MS2 run on GaIn3Zn2Mg12 (space group #174) (remark: doubtful: it includes the strain energy of another functional's geometry) finished: excess enthalpy over a mechanical mixture of P-62m Mg6ZnGa2 and P-62m Mg6ZnIn2 = 0.362 meV atom⁻¹